| Compound | Space group | System | Method | Remark | Result |
|---|---|---|---|---|---|
| Ga6P5Sb | Cm, #8 | In atom occupying a Ga lattice site (In_Ga) (site 1 of 4), 1/18 substitution | HSE06 | - | substitution energy 0.32 eV |
| BaPt2In | P6_3/mmc, #194 | (10-10) surface, 8.0 Å thin film | r2SCAN+SOC | - | work function 3.58 eV |
| Ba4SrSn3O12 | Im-3m, #229 | neutral Sn vacancy (V_Sn), 40-atom simulation cell | vdW-DF-C09 | - | density of states within about 0.4 eV of the Fermi level 0.945 states/eV per atom |
| ordered In0.625Al0.375As | Cm, #8 | Fe atom occupying an Al lattice site (Fe_Al) (site 2 of 3), 1/6 substitution | r2SCAN+rVV10 | - | net spin moment of the cell 5 μB; largest spin moment on one atom 3.659 μB |
| MgCd4Se2Te3 | R3m | (11-20) surface, 8.9 Å film | optB86b-vdW | doubtful: it includes the strain energy of another functional's geometry | surface energy 0.38 J/m2 |
| CaIr2O6 | P-31m | (10-11) surface, 9.9 Å film | PBEsol | - | density of states within about 0.2 eV of the Fermi level 0.608 states/eV per atom; spin polarisation near the Fermi level 24.72 %; largest spin moment on one atom 0.635 μB |
| ordered Sc2CS0.5Se0.5 | P-6m2, #187 | (11-20) surface, 8.6 Å thin film | HSE06 | - | calculated band gap 0.97 eV |
| ScAgGa | P-6m2 | neutral H interstitial, 36-atom cell | r2SCAN | - | density of states within about 0.4 eV of the Fermi level 0.533 states/eV per atom |
| ordered GaP0.5As0.25Sb0.25 | Pm, #6 | neutral Sb on the As site (Sb_As), 32-atom simulation cell | PBEsol+D3(BJ) | doubtful: the k-points may have missed a band edge, or a crossing of bands | calculated gap between filled and empty levels 0.040 eV |
| Pd3Au3Ag | P6_3/m, #176 | (0001) surface, 11.7 Å thin film | r2SCAN+SOC | doubtful: it includes the strain energy of another functional's geometry | surface energy 1.16 J/m2 |
| Ca2PtO4 | Pbam | N substituting for O (next to 2 Pt), 1 in 16 | HSE06 | - | lattice constant a 5.732 Å; lattice constant b 9.561 Å; lattice constant c 3.202 Å; mean distance from the doped site to its 2 nearest neighbours 1.990 Å; change in volume per atom 0.328 % |
| Rb2TeCl6 (rubidium hexachlorotellurate(IV)) | I4/m, #87 | (101) surface, 17.7 Å thin film | HSE06 | - | mean distance to the nearest neighbour 2.737 Å; distance between the film's outermost nuclei 15.09 Å; shortest distance between two atoms 2.516 Å |
| RhCoZnSn | F-43m, #216 | (110) surface, 4.3 Å thin film | HISS | doubtful: it includes the strain energy of another functional's geometry | surface energy 1.19 J/m2 |
| ScRu3Sn2 | P-3m1, #164 | neutral Sn vacancy (V_Sn) (site 2 of 3), vs. pure elements, 36 atoms/cell | r2SCAN-L | doubtful: it includes the strain energy of another functional's geometry | formation energy 2.91 eV |
| Hf7NbRh2Zn2 | I4/mmm, #139 | widely separated impurity pair | GAM | - | density of states within about 0.4 eV of the Fermi level 0.662 states/eV per atom |
| hexagonal barium metatitanate | P6_3/mmc, #194 | Br atom occupying an O lattice site (Br_O) (site 1 of 2), 1/18 substitution | HSE06 | - | calculated gap between filled and empty levels 0.000 eV |